Computed values

According to PBEsol+SOC + Landauer transport, Al at the Σ9 (221)[1-10] symmetric tilt grain boundary in fcc Ir (replacing Ir, 2.25 solute atoms per nm²) (remark: the same calculation in r2SCAN missed its lab check on pure metals' clean boundaries; may not be converged) has an impurity-induced excess boundary resistance (resistance × area) of 0.173 fΩ m², a RA of 0.845 fΩ m², an electron reflection coefficient R (mean) of 61.3 % and a Landauer–Büttiker conductance per unit area of 0.7252 ×10¹⁵ S/m². At the r²SCAN + Landauer transport level, P at the Σ9 (221)[1-10] symmetric tilt grain boundary in fcc Rh (interstitial solute, areal density 1.15 nm⁻²) (remark: this method missed its lab check on pure metals' clean boundaries; may not be converged) shows an impurity-induced excess boundary resistance (resistance × area) of 0.031 fΩ m², a RA of 0.435 fΩ m², an electron reflection coefficient R (mean) of 49.5 % and a Landauer–Büttiker conductance per unit area of 1.139 ×10¹⁵ S/m². At the r²SCAN + Landauer transport level, Ru at the Σ3 (112) symmetric tilt boundary with a [1-10] tilt axis in fcc copper (replacing Cu, 6.39 solute atoms per nm²) (remark: this method missed its lab check on pure metals' clean boundaries; may not be converged) shows an impurity-induced excess boundary resistance (resistance × area) of 0.383 fΩ m², a RA of 0.488 fΩ m², an electron reflection coefficient R (mean) of 35.5 % and a Landauer–Büttiker conductance per unit area of 0.7278 ×10¹⁵ S/m². At the r²SCAN + Landauer transport level, interstitial O at the asymmetric 53° grain boundary (12 -10 -2 3)/(-4 -6 10 13) in hcp Ru (site ranked 1 of 161 from the most stable by a learned potential, 0.77 solute atoms per nm²) (remark: this method missed its lab check on pure metals' clean boundaries) shows an impurity-induced excess boundary resistance (resistance × area) of 0.038 fΩ m², a RA of 0.825 fΩ m², a mean electron reflection probability for incidence from the (12 -10 -2 3) grain of 53.1 %, a mean electron reflection probability for incidence from the (-4 -6 10 13) grain of 60.2 % and a Landauer–Büttiker conductance per unit area of 0.6870 ×10¹⁵ S/m².